First-principles data

We ran HSE06 on r2SCAN geometries on a Zn atom (bonded to 3 O; to 4 O without the defect; 2.72 Å from the defect) at interstitial H (charge -1; as H on metal; nearest metals Zn at 1.8 Å, In at 1.9 Å, Zn at 2.7 Å, Ga at 2.7 Å and In at 2.8 Å) in amorphous InGaZnO4 of low density (5.24 g/cm³) (remark: such values missed their lab check; a learned potential made the glass; usually not the lowest form at this charge; includes a lasting rearrangement of the glass) and found that its quadrupole coupling C_Q of ⁶⁷Zn is 52.6 MHz.